Simulation summary

P21/c monoclinic Hf0.5Zr0.5O2 with cation-site Sc (3.12%) and anion-site H (1.56%), fully relaxed, single Zr16Hf15ScO63H SQS by HSE (remark: not checked against measurements) -> calculated bandgap energy (counting any defect levels) 5.47 eV
w-ZnO:Be with Be at 25% of cation sites, film orientation (0001), -1% biaxial strain, single quasi-random Zn36Be12O48 supercell, lowest unconstrained path located for switching 48 formula units by HSE06 on r2SCAN+rVV10 geometries -> calculated bandgap energy (at the transition state) 3.41 eV
SrTiO3 (perovskite, 8 f.u. cell, 4 Na in place of Sr, 4 Nb in place of Ti), single SQS, zero stress, space group P1 by DD-PBE0 on r2SCAN+rVV10 geometries (remark: not checked against measurements) -> calculated bandgap energy 3.43 eV
planar-constrained hexagonal h-AlN with 8.33% of the cations replaced by Ca and 8.33% by Hf, Al40Ca4Hf4N48 SQS supercell, one configuration, coherent with wurtzite (0001) at -1% biaxial strain by HSE06 on r2SCAN+rVV10 geometries (remark: this method missed its lab check) -> calculated bandgap energy (counting any defect levels) 2.99 eV
wurtzite GaN with Ca on 16.7% of the cation sites and Si on 16.7% of the cation sites, (0001) film at 0% biaxial strain, one quasi-random Ga32Ca8Si8N48 cell, lowest unconstrained path found for polarization reversal in 48 formula units by HSE06 on r2SCAN+rVV10 geometries -> calculated bandgap energy (at the transition state) 2.62 eV
Na and Ga co-doped wurtzite ZnO (4.17% and 4.17% of cation sites, respectively), cell relaxed to zero stress, single Zn44Na2Ga2O48 SQS, all units switched together via the layered hexagonal phase by HSE06 on r2SCAN+rVV10 geometries -> calculated bandgap energy (at the transition state) 2.59 eV
(Al, Nb):HfO2, antipolar orthorhombic Pbca, Al/(all cations) = 6.25%, Nb/(all cations) = 6.25%, ε_xx = ε_yy = -2% referred to the polar phase's (001) plane, this phase's own lowest-energy orientation, one SQS realization, Hf28Al2Nb2O64 by HSE06 on r2SCAN+rVV10 geometries (remark: not checked against measurements) -> calculated bandgap energy (counting any defect levels) 4.56 eV
anatase polymorph of TiO2 with 1 In and 1 P incorporated substitutionally at Ti sites for every 16 formula units, lowest-energy ordering sampled, stress-free Pm structure by HSE06 on r2SCAN+rVV10 geometries (remark: not checked against measurements) -> calculated bandgap energy 3.66 eV
w-ZnS:Cd with Cd at 33.3% of cation sites, fully relaxed, single Zn32Cd16S48 SQS by GGA-PBEsol (remark: the same calculation in HSE06 missed its lab check) -> calculated bandgap energy (counting any defect levels) 1.67 eV
monolayer of SiTe isostructural with SnS, relaxed from a polar start by PBEsol with spin-orbit coupling (remark: not checked against measurements; another form is lower than the polar one) -> calculated bandgap energy 0.15 eV
Ruddlesden-Popper form of Ba4Ti3O10, biaxially strained (001) film (+2%), Fmm2 phase by DD-PBE0 on r2SCAN+rVV10 geometries (remark: not checked against measurements) -> calculated bandgap energy 4.19 eV
polar o-HfO2 co-doped on the cation sublattice with Si (6.25%) and Sn (6.25%), at zero stress, one Hf28Si2Sn2O64 SQS realization, spatially uniform switching, roles of polar and spacer layers exchanged by HSE06 on r2SCAN+rVV10 geometries (remark: the polar phase is strongly distorted) -> calculated bandgap energy (at the transition state) 5.99 eV
HfO2:Sr,Ta (3.12 and 6.25 cat%, respectively) in the monoclinic P21/c phase, fully relaxed, single Hf29Ta2SrO64 SQS by r²SCAN (remark: not checked against measurements) -> calculated bandgap energy (counting any defect levels) 4.12 eV
h-BN-like ZnO with 4.17% Ge and 4.17% compensating vacancies on the cation sublattice, constrained to be planar, fully relaxed, single Zn44Ge2O48 SQS by r2SCAN+rVV10 (remark: the same calculation in HSE06 missed its lab check) -> calculated bandgap energy (counting any defect levels) 1.25 eV
wurtzite ZnO with Ca on 25% of the cation sites, (0001) film at -1% biaxial strain, one quasi-random Zn36Ca12O48 cell, lowest unconstrained path found for polarization reversal in 48 formula units by HSE06 on r2SCAN+rVV10 geometries -> calculated bandgap energy (at the transition state) 3.17 eV
Ca and Sn co-doped wurtzite GaN (12.5% and 12.5% of cation sites, respectively), fully relaxed, one Ga36Ca6Sn6N48 SQS, lowest unconstrained polarization switching pathway found for 48 f.u. by HSE06 on r2SCAN+rVV10 geometries -> calculated bandgap energy (at the transition state) 1.68 eV
polar Pca2₁ Hf0.5Zr0.5O2 containing Ba on 6.25% of cation sites together with compensating O-site vacancies on 3.12% of O sites, ε_xx = ε_yy = 0% referred to the polar phase's (001) plane, this phase's own lowest-energy orientation, one SQS realization, Hf15Zr15Ba2O62 by r2SCAN+rVV10 (remark: not checked against measurements) -> calculated bandgap energy (counting any defect levels) 4.25 eV
antipolar orthorhombic (Pbca) HfO2 doped with 12.5 cat.% Ti, ε_xx = ε_yy = -2% referred to the polar phase's (111) plane, this phase's own lowest-energy orientation, one SQS realization, Hf28Ti4O64 by DFT-LDA (remark: not checked against measurements) -> calculated bandgap energy (counting any defect levels) 3.06 eV
non-polar Pbcn phase of HfO2 with 12.5% of the cations replaced by Cr and 3.12% of the O sites vacant for charge compensation, fully relaxed, single Hf28Cr4O62 SQS by GGA-PBEsol (remark: not checked against measurements) -> calculated bandgap energy (counting any defect levels) 0.86 eV
antipolar orthorhombic (Pbca) Hf0.5Zr0.5O2 doped with 6.25 cat.% Sn, ε_xx = ε_yy = -2% referred to the polar phase's (111) plane, this phase's own lowest-energy orientation, one SQS realization, Hf15Zr15Sn2O64 by DFT-LDA (remark: not checked against measurements) -> calculated bandgap energy (counting any defect levels) 3.88 eV
α-PbO2-type TiO2 with 1 Be and 1 W both substituting for Ti per 16 formula units, lowest-energy configuration found, zero stress, space group P1 by HSE06 on r2SCAN+rVV10 geometries (remark: not checked against measurements; the α-PbO2-type cell is partly reconstructed; the α-PbO2-type cell's phonons weren't tested) -> calculated bandgap energy 3.97 eV
Sr and Ge co-doped wurtzite GaN (8.33% and 8.33% of cation sites, respectively), cell relaxed to zero stress, single Ga40Sr4Ge4N48 SQS, all units switched together via the layered hexagonal phase by HSE06 on r2SCAN+rVV10 geometries -> calculated bandgap energy (at the transition state) 2.11 eV
polar o-HfO2 co-doped on the cation sublattice with Sc (6.25%) and Mo (3.12%), no applied stress, one quasirandom Hf29Sc2MoO64 supercell, single-domain homogeneous reversal by way of the T phase (P4_2/nmc) by HSE06 on r2SCAN+rVV10 geometries -> calculated bandgap energy (at the transition state) 3.46 eV
planar-constrained hexagonal h-AlN with 8.33% of the cations replaced by Zn and 8.33% by Ti, Al40Zn4Ti4N48 SQS supercell, one configuration, coherent with wurtzite (0001) at 0% biaxial strain by r2SCAN+rVV10 (remark: the same calculation in HSE06 missed its lab check) -> calculated bandgap energy (counting any defect levels) 1.43 eV
planar-constrained hexagonal h-AlN with 8.33% of the cations replaced by Ca and 8.33% by Ti, Al40Ca4Ti4N48 SQS supercell, one configuration, coherent with wurtzite (0001) at +1% biaxial strain by GGA-PBEsol (remark: the same calculation in HSE06 missed its lab check) -> calculated bandgap energy (counting any defect levels) 0.99 eV
Ca-substituted ZnS in the layered hexagonal phase, kept flat, with Ca at 4.17% cation-site occupancy, fully relaxed, single Zn46Ca2S48 SQS by r²SCAN (remark: the same calculation in HSE06 missed its lab check) -> calculated bandgap energy (counting any defect levels) 2.07 eV
polar Pca2₁ Hf0.5Zr0.5O2 containing Eu on 6.25% of cation sites together with compensating O-site vacancies on 1.56% of O sites, σ = 0, Hf15Zr15Eu2O63 SQS (one configuration), homogeneous P reversal through Pbcm, O anions traversing the metal planes by HSE06 on r2SCAN+rVV10 geometries (remark: 4f levels left out) -> calculated bandgap energy (at the transition state) 4.91 eV
antipolar orthorhombic (Pbca) HfO2 with S on 3.12% of the anion sites, stress-free, Hf32O62S2 cell by DFT-LDA (remark: not checked against measurements) -> calculated bandgap energy (counting any defect levels) 3.30 eV
cubic (B1) AlN with 2.08% cation-site Ti and 2.08% anion-site C substitution, fully relaxed, single Al47TiCN47 SQS by r²SCAN (remark: the same calculation in HSE06 missed its lab check) -> calculated bandgap energy (counting any defect levels) 2.57 eV
rock salt AlN with In on 4.17% of the cation sites and Y on 4.17% of the cation sites, stress-free, one quasi-random Al44In2Y2N48 cell by HSE06 on r2SCAN+rVV10 geometries (remark: this method missed its lab check) -> calculated bandgap energy (counting any defect levels) 5.03 eV
Be and Hf co-doped wurtzite AlN (8.33% and 8.33% of cation sites, respectively), fully relaxed, one Al40Be4Hf4N48 SQS, lowest unconstrained polarization switching pathway found for 48 f.u. by HSE06 on r2SCAN+rVV10 geometries -> calculated bandgap energy (at the transition state) 3.33 eV
polar orthorhombic (Pca21) HfO2 with La on 6.25% of the cation sites and compensating vacancies on 1.56% of the O sites, clamped to the polar phase's (111) plane at 0% biaxial strain, in its own lowest orientation, one quasi-random Hf30La2O63 cell by HSE06 on r2SCAN+rVV10 geometries (remark: not checked against measurements) -> calculated bandgap energy (counting any defect levels) 5.05 eV